1. loss of one B atom from adsorbed BBB to the surface, forming B2* and B*, on Si-terminated NiSi2(111): rev-vdW-DF2 (remark: this method missed its lab check; the surface itself rearranges; the top lies below the separated reactants or products) activation barrier relative to the adsorbed reactant 0.78 eV
2. HCOOH* dissociation to COOH* and H* on the Mo(110) surface at a Cp precoverage of 2.3 nm⁻², 1.75 nm² of surface per periodic cell: optB88-vdW//rev-vdW-DF2 (remark: the same calculation in rev-vdW-DF2 missed its lab check on clean surfaces' barriers) activation barrier relative to the adsorbed reactant 0.35 eV, E_TS − E(separately adsorbed products) 0.90 eV
3. reaction Cu(dmap)2* → Cu(dmap)* + dmap* on Al-terminated θ-CuAl2(001) precovered with 3.8 CH3 per nm², 1.83 nm² cell, dmap: 1-dimethylamino-2-propoxide: RPBE//rev-vdW-DF2 (remark: the surface itself rearranges; the layer rearranges into a higher form than its reference, and a lower one may exist; the saddle has no imaginary mode on a rigid slab; the search may have missed a lower arrangement of the layer) activation barrier relative to the adsorbed reactant 0.03 eV
4. reaction Ni(CH2CHCH2)(Cp)* → Ni(CH2CHCH2)* + (Cp)* on Ni/Si-terminated NiSi(111) precovered with 2.6 Si per nm², 1.16 nm² of surface per periodic cell: rev-vdW-DF2 (remark: this method missed its lab check on clean surfaces' barriers; DFT didn't follow the whole path) activation barrier relative to the adsorbed reactant 0.75 eV, apparent activation energy relative to the gas-phase reactant -0.95 eV
5. the reaction cyclo[C(C(CH2)(CH3))CHCHC(CH3)(O)CHCH]* → cyclo[C(C(CH)(CH3))CHCHC(CH3)(O)CHCH]* + H* on Ru(10-11): r2SCAN+rVV10//rev-vdW-DF2 (remark: the same calculation in rev-vdW-DF2 missed its lab check) activation barrier relative to the adsorbed reactant 0.58 eV
6. the reaction AlCl3I* → AlCl3* + I* on Al-terminated γ-TiAl(110): rev-vdW-DF2 (remark: this method missed its lab check) activation barrier relative to the adsorbed reactant 0.71 eV
7. H-transfer step from adsorbed HCOO to the Co(0001) surface, HCOO* → CO2* + H*: RPBE//rev-vdW-DF2 activation barrier relative to the adsorbed reactant 1.07 eV
8. CH3NCH2(ads) → CH3NCH(ads) + H(ads) on Al3Sc(111) with mixed Al/Sc termination: rev-vdW-DF2 (remark: this method missed its lab check) activation barrier relative to the adsorbed reactant 0.61 eV, apparent activation energy relative to the gas-phase reactant -1.42 eV